a-SiO₂-coated a-InGaZnO₄ (model structure 2), Ga atom (bonded to 3 O at 1.78 to 1.83 Å and 1 Cl at 2.26 Å; bonded to the added Cl; 6.3 Å into the amorphous InGaZnO4 from the interface) at an O vacancy with added Cl (charge +1; 6.4 Å into the amorphous InGaZnO4 from the interface) in a stack by r2SCAN ΔSCF on HSE06 geometries (remark: atoms' shifts narrowly missed their lab check; one small model of the interface; includes a wider rearrangement of the stack) -> Ga 2p chemical shift from the average binding energy in the bulk-like region of the amorphous InGaZnO₄ in the absence of the defect 0.27 eV
C (Fd-3m), Rh on C's site, charge 0, spin 1/2, about C3v symmetry, nucleus: Rh with 12 C at 1.83 to 2.57 Å, part of the defect, 1.83 Å from the atom with the most spin by r2SCAN on HSE06 geometries -> spin-up minus spin-down electron count in the atom's Voronoi cell 0.271 electrons
rupture of the Si–N bond between SiF₂ and NH in ring SiF₂NH(SiH₂NH)₃ (cluster model of silicon nitride) by H2O in water, associative mechanism, in pure water, 3 extra water molecules treated explicitly by PBE0-D3(BJ)/SMD//B3LYP-D4 (remark: this method missed its lab check; ωB97M-V's Si-N barriers are far below those from measured etch rates) -> Gibbs free energy barrier at 25 °C (largest rise from the reactants or any preceding minimum) 41.4 kJ mol⁻¹, log10 of the per-bond transition state theory rate in s⁻¹ at 25 °C in pure H2O 5.5
HfSiO4 (I41/amd), Si on Hf's site next to a vacancy of O, charge +2, atom: O with 2 Si at 1.66 to 1.76 Å and 1 Hf at 2.32 Å, 4.3 Å from the defect by HSE06 ΔSCF on r2SCAN geometries (remark: such values missed their lab check) -> O 1s core-level binding energy shift from the defect-free crystal 1.59 eV
m-HfO₂, Ta_{Hf}–Sr_{Hf}, defect charge of -1 by DFT-r2SCAN (remark: such values missed their lab check) -> initial-state ΔBE(O 1s) vs. defect-free crystal (single atom at r = 3.2 Å from defect center) -0.36 eV, initial-state ΔBE(O 1s) vs. defect-free crystal (single atom at r = 3.3 Å from defect center) -0.60 eV, initial-state ΔBE(O 1s) vs. defect-free crystal (single atom at r = 3.4 Å from defect center) 0.03 eV, initial-state ΔBE(O 1s) vs. defect-free crystal (single atom at r = 3.6 Å from defect center) -0.64 eV, initial-state ΔBE(O 1s) vs. defect-free crystal (single atom at r = 3.8 Å from defect center) 0.13 eV, initial-state ΔBE(O 1s) vs. defect-free crystal (single atom at r = 4.0 Å from defect center) -0.66 eV
one Rh adatom on Si(111):F (one F on each surface Si) by r2SCAN+rVV10 (remark: the adatom is metastable, as it's lower once it enters or rearranges the surface; it lies within the top layers, so is no ordinary adatom; may depend on the cell and k-mesh; an idealized termination) -> adsorption height at the most stable site, measured from the clean surface's topmost atom -2.13 Å
amorphous In-Ga-Zn oxide (In:Ga:Zn = 1:3:6), O atom (bonded to 1 Ga and 2 Zn; 3.35 Å from the defect) at an O vacancy holding one H (charge +1; as H on metal; the missing O was bonded to 4 Zn; nearest metals Zn at 2.0 Å, Zn at 2.0 Å, Zn at 2.9 Å, Zn at 2.9 Å and Zn at 3.3 Å) by HSE06 on r2SCAN geometries (remark: such values missed their lab check; a learned potential made the glass; the sign means little, as η is near 1) -> ¹⁷O quadrupolar coupling constant C_Q 2.63 MHz
the aqueous cleavage of the Ga-O bond of Ga(OH)2(H2O)-OSi(OH)3 (a cluster model of a silicate of Ga) by HF, 3 further explicit waters, etchant at 1 mol/L, a path on which the metal first binds the new group by r2SCAN-D4/SMD//B3LYP-D4 (remark: this method missed its lab check; includes the metal's uptake of water; the metal may hold too few waters; forms with a further bridge, which can be much lower, were left out) -> reactant-complex free energy at 25 °C, referenced to the free reactants -21.6 kJ mol⁻¹, ΔG‡(TS1) vs. separated reactants (Ga–F formation, 25 °C) 2.1 kJ mol⁻¹, free energy of intermediate 1 (bond not yet cleaved, new ligand other than water bound to the metal) at 25 °C with respect to the separated reactants -37.7 kJ mol⁻¹, relative Gibbs energy of TS2 (hydrogen transfer, 25 °C, separated reactants as zero) -19.0 kJ mol⁻¹, Gibbs free energy change at 25 °C from the separated reactants to the second intermediate, with the bond intact and a new non-water ligand on the metal center -23.2 kJ mol⁻¹, free energy at 25 °C of the third activated complex (cleavage of the Ga-O bond) with the separated reactants taken as zero -7.0 kJ mol⁻¹
a-Si:H with 10 at.% H (H₁₂Si₁₀₈ model), reaction Si-H + H2S → Si-SH + H2 of one molecule with one Si-H bond, at one 1.49 Å bond picked as typical, with the attacked Si bonded to 2 H and 2 Si, and the leaving H to 1 Si, at the transition state by r2SCAN+rVV10 (remark: a learned potential made the glass) -> Bader charge on the attacked Si atom 1.43 e, partial charge (Bader) on the leaving H -0.48 e, partial charge (Bader) on the molecule's S -0.41 e, AIM charge on the hydrogen atom being transferred 0.18 e
Si₃H₈/NiSi₂(111) (Si-terminated, Si precoverage 15.6 nm⁻²), in-plane cell area 1.15 nm² by rev-vdW-DF2 -> net QTAIM charge on the adsorbate -0.06 e, Δφ on adsorption -0.11 eV, highest harmonic vibrational frequency of the adsorbate 2146 cm^-1
trigonal NbLiO₃, point defect B_{Nb} by DFT-HSE06 (remark: the carriers may be the host's own; a charge may not be stable) -> highest stable charge state 4 e
amorphous In-Ga-Zn-O (In:Ga:Zn = 5:1:6), O atom (bonded to 2 In and 2 Zn; 3.21 Å from the defect) at an O vacancy (charge 0; the missing O was bonded to 3 In and 1 Zn; nearest metals Zn at 1.6 Å, In at 2.1 Å, In at 2.3 Å, In at 2.8 Å and In at 2.9 Å) by HSE06 on r2SCAN geometries (remark: such values missed their lab check; a learned potential made the glass; the sign means little, as η is near 1) -> ¹⁷O quadrupolar coupling constant C_Q -2.71 MHz
Al₃Nb (I4/mmm), tI8 D0₂₂, stretched along [100] under uniaxial stress by DFT-r2SCAN -> ΔV/V0 at 1% tensile strain 0.5 %, ΔV/V0 at 2.5% tensile strain 1.4 %, ΔV/V0 at 5% tensile strain 2.9 %, ΔV/V0 at 7.5% tensile strain 4.4 %, ΔV/V0 at 10% tensile strain 6.0 %, ΔV/V0 at 12.5% tensile strain 7.6 %
Si dangling bond back-bonded to two Si and one O near the HfSiO₄/Si(001) interface, 0.6 Å into the Si from interface 2, the lower (001) face of Si against HfSiO4, total charge 0, reaction: Si• + H2S → Si-SH + H by r2SCAN+rVV10 (remark: one path at one site in one model; the bonds that change differ from those named; the released atom ends up bonded, not free; not checked against measurements) -> activation energy for the reverse reaction, Ea,r 0.89 eV
(methylcyclopentadienyl)trimethylplatinum on pristine tantalum (110), coverage 0.81 × 10¹⁴ cm⁻², molecular state by r2SCAN+rVV10 (remark: partly dissociated, with a bond stretched by over 18%; at best metastable, as a reacted form is lower in r2SCAN+rVV10) -> net atoms-in-molecules (Bader) charge on the adsorbate -1.60 e, ΔΦ -0.74 eV
C vacancy with added 4 H near the interface of SiO2 on the polar faces of 4H-SiC, 3.8 Å inside 4H-SiC from interface 1, SiO₂/4H-SiC on the (0001) Si face by DFT-HSE06 (remark: one site in one model; not checked against measurements) -> passivation reaction energy referenced to H₂ molecules, with the Fermi level at midgap of 4H-SiC (negative = exothermic) -0.67 eV
unpassivated (010) face of β-Ga₂O₃, ordered monolayer of the carboxylic acid C19H38O2 (R-COOH → RCOO* + H*, R = octadecyl, H* on a surface anion), 2.91 molecules/nm², 2 per cell by rev-vdW-DF2 (remark: this kind of calculation missed its lab check; such changes were mostly too negative) -> coating-induced vacuum level shift without band bending -1.51 eV
adsorbate-free Ti(0001), C atom (in C5HF4O2; bonded to 2 C and O, and to Ti of the surface) of reacted hexafluoroacetylacetone (enol) (split into C5HF4O2 (on Ti), 2 × F (on Ti) and H (on Ti)), 0.84 nm⁻² coverage by r2SCAN on r2SCAN+rVV10 geometries (remark: other products may be lower) -> Bader atomic charge q(C) in the electronic ground state 0.70 e, final-state partial charge on C from Bader analysis, including the charge of the core hole -0.70 e, screening electrons gained by the adsorbate with the core hole (Bader count, which overstates charge transfer) 0.68
O vacancy close to the Ge(111)/GeO₂ interface, distance to interface 1 = 2.3 Å, in a-GeO₂, Ge coordination number 2 by DFT-HSE06 (remark: one site in one model; one charge is only metastable; the carrier is trapped on other atoms nearby; this method missed its lab check; includes rebonding) -> total mass-weighted displacement, 0/-2 20.3 amu^½ Å
AlN(10-10), with one OH on each top Al and one H on each top N, band of the antisymmetric C-H stretch of CH3 bonded to Si (6 modes per cell) at the reacting site after the step O-H* + SiMe3(NMe2) → O-SiMe3* + HNMe2, 0.9 nm² cell by r2SCAN+rVV10 (remark: the product may have lower forms) -> mean harmonic wavenumber weighted by IR intensity 3084 cm^-1, Morse-corrected vibrational frequency 2957 cm^-1, ω_harm (D in place of H) 2280 cm^-1
amorphous HfO2 on monolayer WSe2, Hf atom (bonded to 6 O at 2.04 to 2.29 Å; 3.4 Å from the defect's centre; 5.1 Å into the amorphous HfO2 from the interface) at interstitial H (charge +1; 6.7 Å into the amorphous HfO2 from the interface) in a stack by PBEsol ΔSCF on HSE06+D3(BJ) geometries (remark: atoms' shifts narrowly missed their lab check; one small model of the interface; includes a wider rearrangement of the stack; the frozen core made Hf's shifts 21% too large in test molecules) -> Hf 4f chemical shift relative to the same atom in the absence of the defect 0.13 eV, initial-state term of ΔEB(Hf 4f) relative to the same atom in the defect-free model 0.14 eV, final-state term of ΔEB(Hf 4f) relative to the same atom in the defect-free model -0.01 eV
gas-phase ion-pair formation e⁻ + La(NH2)(NEtMe)2 → La(NEtMe)2⁺ (rearranged) + NH2⁻ + e⁻ by PBE0-D3(BJ)//ωB97X-D3(BJ) (remark: not checked against measurements) -> thermochemical reaction threshold ΔE(0 K) 7.79 eV
single indium adatom at an A-type step, with its square microfacet, on Co(0001) by r2SCAN+rVV10 (remark: this method missed its lab check on metal adatoms) -> E_ads at the step foot (vs. free atom, negative = bound) -3.638 eV
reaction Ir(EtCp)(chd)* → Ir(EtCp)* + chd* on Ir(111) precovered with 7.4 O per nm², 1.61 nm² cell, chd: 1,3-cyclohexadiene by RPBE//rev-vdW-DF2 (remark: any barrier to entering the layer is left out; DFT didn't follow the whole path) -> transition-state energy referenced to the vapour-phase reactant 2.16 eV